We ran PBEsol on V_Pd^0 in YRh2PdGa4 [R-3m] (32-atom cell) and found that its density of states within about 0.4 eV of the Fermi energy is 0.466 states/eV per atom. We ran HISS on Ag substituting for Al in Ti2AlN [P63/mmc] (12.5% Ag) and found that its density of states within about 0.4 eV of the Fermi energy is 0.320 states/eV per atom. We ran HSE06 on a neutral Au-on-Mg antisite in SrMg2ScAu4 [R-3m] (32-atom cell) and found that its density of states within about 0.4 eV of the Fermi energy is 0.407 states/eV per atom. We ran MS0 on a neutral Sn vacancy (site 2 of 3) in Sn3Ge7Si2 [Cm] (36-atom cell) and found that its density of states within about 0.4 eV of the Fermi energy is 0.183 states/eV per atom. When Sc4GaN3 [P63/mmc] is calculated with PBEsol, the density of states within about 0.4 eV of the Fermi energy is 0.250 states/eV per atom. We ran HSE06 on In_Si (next to 4 C) in ordered SnSi1.5Ge1.5C [I-4m2] (1 in 15) and found that its density of states within about 0.4 eV of the Fermi energy is 0.082 states/eV per atom. We ran r2SCAN+SOC on Cd_Au in L10 AuCu (1 in 16) and found that its density of states within about 0.4 eV of the Fermi energy is 0.281 states/eV per atom. When a neutral Al vacancy in ScAgCuAl [F-43m] (32-atom cell) is calculated with r2SCAN, the density of states within about 0.4 eV of the Fermi energy is 0.399 states/eV per atom. When V_Pd^0 (next to 4 La and 8 Pd) in LaPd6Bi [P4/mmm] (32-atom cell) is calculated with r2SCAN, the density of states within about 0.4 eV of the Fermi energy is 0.378 states/eV per atom. We ran optB88-vdW on Ga_Al in Pt4Pd3Al [C2/m] (1 in 4) and found that its density of states within about 0.4 eV of the Fermi energy is 0.959 states/eV per atom. When Sb substituting for Sn (next to 4 Ge) in Sn2Si4CGe5 [R3] (12.5% Sb) is calculated with PBEsol, the density of states within about 0.4 eV of the Fermi energy is 0.206 states/eV per atom. We ran r2SCAN on C_Al^0 in WAlC2 [P3m1] (36-atom cell) and found that its density of states within about 0.4 eV of the Fermi energy is 0.289 states/eV per atom. When Fe_Co in Ru2CoAl3 [I4/mmm] (12.5% Fe) is calculated with HSE06, the density of states within about 0.4 eV of the Fermi energy is 0.289 states/eV per atom, the spin polarization ratio near the Fermi energy is -18.58 %, the total spin magnetic moment of the cell is 9.447 μ_B and the largest local spin magnetic moment μ_spin is 3.089 μ_B. We ran PBEsol on V substituting for Mn in YMn2O6 [P-31m] (1 in 6) and found that its density of states within about 0.4 eV of the Fermi energy is 0.346 states/eV per atom, its spin polarization ratio near the Fermi energy is 99.92 %, its total spin magnetic moment of the cell is 13 μ_B and its largest local spin magnetic moment μ_spin is 2.253 μ_B. When CrCo5As [P4/mmm] is calculated with r2SCAN (remark: doubtful), the density of states within about 0.4 eV of the Fermi energy is 0.890 states/eV per atom, the spin polarization ratio near the Fermi energy is -73.91 % and the largest local spin magnetic moment μ_spin is 2.431 μ_B. We ran TM on Re_Al (site 3 of 3) in WAl5 [P6322] (1 in 30) and found that its density of states within about 0.4 eV of the Fermi energy is 0.284 states/eV per atom.